Simulation summary

| crystal | symmetry | case | method | remark | result |
|---|---|---|---|---|---|
| CsNa2Sc2TiSe6 | P-3m1 | - | DFT (r2SCAN) | - | D_calc 4.49 g/cm^3; ΔE vs. competing phases 44 meV atom⁻¹; crystal binding energy relative to isolated atoms 4.24 eV/atom; DOS at EF 0.12 per eV per atom |
| Sc3Ru4Zn5 | #164 | - | DFT (r2SCAN) | - | formation enthalpy -0.29 eV/atom |
| ordered Sr0.5Ca0.5S | #59 | - | DFT (r2SCAN) | - | formation enthalpy -2.45 eV/atom |
| Na2SrSnSe4 | I-42m | (310) surface | r²SCAN+rVV10 | may be polar | surface energy γ 0.53 J/m² |
| B24C3O2 | #8 | - | diffusion Monte Carlo on cohesion (with LDA's fixed nodes, against r²SCAN+rVV10) | - | change in cohesive energy on going from DFT to diffusion QMC -0.23 eV/atom |
| CoTi2Te5 | C2/m | - | r²SCAN+rVV10 | - | D_calc 6.40 g/cm^3; ΔE vs. competing phases 19 meV atom⁻¹; crystal binding energy relative to isolated atoms 4.06 eV/atom; DOS at EF 0.23 per eV per atom |
| CaSeO4 | I41/a | - | DFT (r2SCAN) | - | static dielectric constant 9.6 |
| BaNb2Co2As4 | #53 | - | DFT (r2SCAN) | the magnetic order is undecided | max. atomic moment 1.13 Bohr magnetons; μ0M 0.00 T; magnitude of the spin polarisation P at the Fermi energy 0.00 %; lowest energy among non-FM spin configurations, referenced to FM -1 meV per magnetic atom |
| AlO(NO3) | P63/m | - | hybrid DFT (HSE06) | - | computed smallest direct gap 5.40 eV |
| MnTiIrO6 | #33 | - | r²SCAN+U | - | D_calc 7.16 g/cm^3; ΔE vs. competing phases 69 meV atom⁻¹ |
| CuGaAl2O5 | #47 | - | DFT (r2SCAN) | - | D_calc 4.50 g/cm^3; ΔE vs. competing phases 155 meV atom⁻¹; crystal binding energy relative to isolated atoms 5.49 eV/atom |
| SnSF2 | #2 | - | r²SCAN+rVV10 | - | formation enthalpy -1.79 eV/atom |
| LaMg2H7 | #92 | (100)-oriented surface | DFT (r2SCAN) | - | surface energy γ 0.61 J/m² |
| BiFe3O6 | #33 | - | r²SCAN+U+rVV10 | - | D_calc 6.44 g/cm^3; ΔE vs. competing phases 113 meV atom⁻¹ |
| Cs4Er2InGaBr12 | #2 | - | r²SCAN+rVV10 | 4f moments left out | net magnetization 0.00 Bohr magnetons per atom |
| Li3Mn8O16 | #6 | - | r²SCAN+U | - | volume 10.3 Å³/atom |